r2SCAN+rVV10 predicts that AgBi3 (R-3m) has a ρ of 10.45 g/cm³, a ΔE vs. competing phases of 128 meV/atom, a cohesive energy per atom of 2.57 eV/atom and a density of states at the Fermi level of 0.47 per eV per atom.
r2SCAN predicts that orthorhombic Lu₃Sb₂Se (No. 71) has a ρ of 8.99 g/cm³, a ΔE vs. competing phases of 1 meV/atom, a cohesive energy per atom of 4.85 eV/atom and a density of states at the Fermi level of 0.26 per eV per atom.
r2SCAN gives hexagonal Zn₃ErP₃ (No. 194) a ρ of 5.67 g/cm³ and a ΔE vs. competing phases of -14 meV/atom.
r2SCAN gives Mg2CoTa2O8 (C2/c) a ρ of 6.91 g/cm³, a ΔE vs. competing phases of 40 meV/atom and a cohesive energy per atom of 6.38 eV/atom.
r2SCAN+D4 predicts that trigonal Sb₃TeS₂ (No. 164) has a ρ of 5.52 g/cm³, a ΔE vs. competing phases of 49 meV/atom and a density of states at the Fermi level of 0.03 per eV per atom.
r2SCAN gives cubic Th₃Y (No. 221) a ρ of 10.08 g/cm³, a ΔE vs. competing phases of 62 meV/atom, a cohesive energy per atom of 5.42 eV/atom and a density of states at the Fermi level of 1.36 per eV per atom.
r2SCAN gives Sc5Pt4Hg (P4/mmm) a ρ of 10.86 g/cm³, a ΔE vs. competing phases of 12 meV/atom, a cohesive energy per atom of 5.48 eV/atom and a density of states at the Fermi level of 0.59 per eV per atom.
r2SCAN+U gives monoclinic CrPtSbO₆ (No. 4) a ρ of 7.92 g/cm³ and a ΔE vs. competing phases of 15 meV/atom.
r2SCAN gives hexagonal Nb₂MgN₃ (No. 193) a ρ of 6.77 g/cm³, a ΔE vs. competing phases of -92 meV/atom, a cohesive energy per atom of 6.20 eV/atom and a density of states at the Fermi level of 0.01 per eV per atom.
r2SCAN+rVV10 gives orthorhombic Mg₂GeO₄ (No. 62) a ρ of 4.08 g/cm³, a ΔE vs. competing phases of 26 meV/atom and a cohesive energy per atom of 5.33 eV/atom. Experimentally, Mg2GeO4 (Pnma) has a density of 4.029 g/cm³ (olivine, single crystal, 298 K).
r2SCAN gives Sr4Cu2O7 (P21/c) a ρ of 5.45 g/cm³, a ΔE vs. competing phases of -33 meV/atom and a cohesive energy per atom of 4.88 eV/atom.
r2SCAN gives Pd2NbAl (Fm-3m) a ρ of 8.80 g/cm³, a ΔE vs. competing phases of 146 meV/atom, a cohesive energy per atom of 5.04 eV/atom and a density of states at the Fermi level of 0.55 per eV per atom.
r2SCAN gives Sc3MoN4 (P-1) a ρ of 5.47 g/cm³, a ΔE vs. competing phases of -17 meV/atom and a cohesive energy per atom of 6.40 eV/atom.
r2SCAN gives orthorhombic In₂BaSb₄ (No. 62) a ρ of 6.06 g/cm³, a ΔE vs. competing phases of 18 meV/atom and a cohesive energy per atom of 2.93 eV/atom. Experimentally, it has a density of 6.327 g/cm³ (orthorhombic, calculated from lattice parameters).
r2SCAN gives SrGa2Sb2 (P2/m) a ρ of 5.30 g/cm³, a ΔE vs. competing phases of -1 meV/atom and a cohesive energy per atom of 3.11 eV/atom.
r2SCAN+rVV10 predicts that monoclinic Sn₂P₂Se₆ (No. 14) has a ρ of 4.97 g/cm³, a ΔE vs. competing phases of 12 meV/atom and a cohesive energy per atom of 3.32 eV/atom. As measured, it has a density of 5.056 g/cm³ (single crystal, calculated from X-ray cell).
r2SCAN predicts that Sc2Ti3Si4 (P21/c) has a ρ of 3.88 g/cm³, a ΔE vs. competing phases of -32 meV/atom, a cohesive energy per atom of 5.40 eV/atom and a density of states at the Fermi level of 0.70 per eV per atom.
r2SCAN+U predicts that hexagonal Zn₂Ge₃O₈ (No. 186) has a ρ of 5.92 g/cm³ and a ΔE vs. competing phases of 43 meV/atom. As measured, Zn2Ge3O8 (ordered spinel, P4332) has a density of 5.72 g/cm³ (X-ray density).
r2SCAN predicts that Al₂MgO₄ spinel has a ρ of 3.58 g/cm³, a ΔE vs. competing phases of -41 meV/atom and a cohesive energy per atom of 6.15 eV/atom. As measured, it has a density of 3.55 g/cm³ (spinel, given as specific gravity) and a cohesive energy of 6.101 eV per atom.
r2SCAN predicts that YAu2Si2 (I4/mmm) has a ρ of 9.74 g/cm³, a ΔE vs. competing phases of 7 meV/atom, a cohesive energy per atom of 4.66 eV/atom and a density of states at the Fermi level of 0.23 per eV per atom.
r2SCAN predicts that tetragonal NbTaN (No. 129) has a ρ of 12.17 g/cm³, a ΔE vs. competing phases of 225 meV/atom, a cohesive energy per atom of 7.21 eV/atom and a density of states at the Fermi level of 0.51 per eV per atom.
r2SCAN predicts that tetragonal Cr₃B₂ (No. 127) has a ρ of 6.64 g/cm³, a ΔE vs. competing phases of 34 meV/atom, a cohesive energy per atom of 4.87 eV/atom and a density of states at the Fermi level of 0.77 per eV per atom. In the lab, Cr3B2 (phase not stated) shows a density of 6.14 g/cm³ (288 K).
r2SCAN gives MnFe2Co3 (P-3m1) a ρ of 8.27 g/cm³, a ΔE vs. competing phases of 0 meV/atom, a cohesive energy per atom of 4.68 eV/atom and a density of states at the Fermi level of 0.15 per eV per atom.
r2SCAN gives orthorhombic Sn₇Ti₃O₂₀ (No. 38) a ρ of 6.17 g/cm³, a ΔE vs. competing phases of 21 meV/atom and a cohesive energy per atom of 5.41 eV/atom.